| Compound | Space group | Case | Functional | Result |
|---|---|---|---|---|
| Pd3Ge | I4/mcm | (301) surface | r2SCAN+rVV10 | surface energy per unit area 1.8 J m-2 |
| InTeS | P21/c | (11-1) surface | r2SCAN+rVV10 | surface energy per unit area 0.3 J m-2 |
| LiCaCl3 | Cmc21 | - | HSE06+D3 | magnetization M 0.0 Bohr magnetons per atom |
| Nb3SeS3 | P21/m | (100)-oriented surface | r2SCAN+rVV10 | surface energy per unit area 0.9 J m-2 |